Simulation summary

With PBEsol, we obtain for Cs₂CuLaCl₆ in Fm3̄m, No. 225 (under 2 GPa) a lattice constant a of 10.30 Å, a density of 4.138 g/cm³, a mean distance to the nearest neighbour of 2.708 Å and a mean distance from the Cs site to its 12 nearest neighbours of 3.645 Å.

With PBEsol, we obtain for BeGeCTe in I212121 (-1.5% biaxial strain in the (010) plane) a lattice constant a of 4.834 Å, a lattice constant b of 5.055 Å, a lattice constant c of 10.72 Å, a density of 5.611 g/cm³, a mean distance to the nearest neighbour of 2.067 Å and a shortest distance from Te to its first shell of neighbours of 2.513 Å.

With PBE, we obtain for Ba₃DyCrS₆ in R3̄c, No. 167 a lattice constant a of 12.01 Å and a lattice constant c of 13.54 Å.

With PBEsol, we obtain for bixbyite In₂O₃ a lattice constant a of 10.17 Å, a density of 7.008 g/cm³, a mean distance to the nearest neighbour of 2.145 Å and a shortest distance from In to another atom of 2.140 Å. Experiment gives it a = 10.118 Å (bulk) and a density of 7.12 g/cm³ (cubic).

With PBE+D3(BJ), we obtain for WMoSSe₃ in P3m1, No. 156 (uniaxially strained by +1.6% along [112̄0]) a lattice constant a of 3.251 Å, a lattice constant c of 25.14 Å, a density of 7.844 g/cm³, a mean distance to the nearest neighbour of 2.486 Å, a shortest distance from S to its first shell of neighbours of 2.409 Å and a longest distance from S to its first shell of neighbours of 2.428 Å.

Calculations on In₃GaSe₂S₂ in P3m1, No. 156 with PBE+D3(BJ) yield a lattice constant a of 3.874 Å, a lattice constant c of 16.29 Å, a density of 4.991 g/cm³, a mean distance to the nearest neighbour of 2.553 Å, a shortest distance from Ga to its first shell of neighbours of 2.440 Å and a longest distance from Ga to its first shell of neighbours of 2.618 Å.

Calculations on ReTcB₄ in C2/m, No. 12 (-0.75% equibiaxial strain in (001)) with PBEsol yield a lattice constant a of 15.58 Å, a lattice constant b of 2.863 Å, a lattice constant c of 5.009 Å, a density of 10.25 g/cm³, a mean distance to the nearest neighbour of 1.938 Å and a shortest distance from Re to its first shell of neighbours of 2.207 Å.

Calculations on HfZr₂TiO₈ in P4̄m2, No. 115 with PBEsol yield a lattice constant a of 3.528 Å, a lattice constant c of 10.29 Å, a density of 6.961 g/cm³, a mean distance to the nearest neighbour of 2.026 Å, a shortest distance from Hf to its first shell of neighbours of 2.044 Å and a longest distance from Hf to its first shell of neighbours of 2.044 Å.

With PBEsol, we obtain for HfSnS₄ in P4̄m2, No. 115 (under 3 GPa) a lattice constant a of 4.287 Å, a lattice constant c of 6.559 Å, a density of 5.860 g/cm³, a mean distance to the nearest neighbour of 2.482 Å, a shortest distance from Hf to its first shell of neighbours of 2.445 Å and a longest distance from Hf to its first shell of neighbours of 2.445 Å.

Calculations on NiPt in P2 (-1.6% uniaxial strain along [001]) with PBE yield a lattice constant a of 4.575 Å, a lattice constant b of 5.415 Å, a lattice constant c of 4.556 Å, a density of 15.72 g/cm³, a mean distance to the nearest neighbour of 2.628 Å and a shortest distance from Ni to its first shell of neighbours of 2.617 Å.

With PBE+D3(BJ), we obtain for TiPS₃ in R3̄, No. 148 (-2% equibiaxial strain in (0001)) a lattice constant a of 5.745 Å, a lattice constant c of 18.56 Å, a density of 3.287 g/cm³, a mean distance to the nearest neighbour of 2.130 Å, a shortest distance from P to its first shell of neighbours of 2.044 Å and a longest distance from P to its first shell of neighbours of 2.209 Å.

Calculations on AlPS₄ in P4̄2c, No. 112 (+1.6% equibiaxial strain in (001)) with PBE+D3(BJ) yield a lattice constant a of 5.775 Å, a density of 2.189 g/cm³, a mean distance to the nearest neighbour of 2.105 Å, a shortest distance from P to its first shell of neighbours of 2.072 Å and a longest distance from P to its first shell of neighbours of 2.072 Å.

With PBE, we obtain for Na₂TaNbO₆ in P4/m, No. 83 (+2% equibiaxial strain in (001)) a lattice constant a of 5.653 Å, a lattice constant c of 3.964 Å, a density of 5.450 g/cm³, a mean distance to the nearest neighbour of 2.127 Å, a shortest distance from Na to its first shell of neighbours of 2.643 Å and a longest distance from Na to its first shell of neighbours of 2.998 Å.

Calculations on Ga2Al2PSb3 in Pm with PBEsol yield a lattice constant a of 6.935 Å, a lattice constant b of 4.210 Å, a lattice constant c of 7.298 Å, a density of 4.595 g/cm³, a mean distance to the nearest neighbour of 2.519 Å and a β of the conventional cell of 90.07 °.

With PBEsol, we obtain for Sc2TaNbO8 in P2 (-1.2% uniaxial strain along [100]) a lattice constant a of 4.750 Å, a lattice constant b of 5.706 Å, a lattice constant c of 5.111 Å, a density of 5.895 g/cm³, a mean distance to the nearest neighbour of 1.947 Å and a shortest distance from Ta to its first shell of neighbours of 1.899 Å.

Calculations on TlBPAs in R3m, No. 160 (-3% equibiaxial strain in (112̄0)) with PBEsol yield a lattice constant a of 3.692 Å, a lattice constant c of 18.89 Å, a density of 6.972 g/cm³, a mean distance to the nearest neighbour of 2.114 Å, a shortest distance from As to its first shell of neighbours of 2.176 Å and a longest distance from As to its first shell of neighbours of 2.275 Å.